amorphous SiO2 with a surface OH density of 4.1 nm⁻², band of the antisymmetric C-H stretch of CH3 bonded to C (2 modes per cell) at the reacting site after the step O-H* + SiMe3(OEt) → O-SiMe2(OEt)* + CH4, in-plane cell area of 1.5 nm²
functional: rev-vdW-DF2
remark: not checked against measurements; one small patch, and a learned potential made the glass; the product may have lower forms
surface-normal component of the infrared intensity per cell: 5.7 km/mol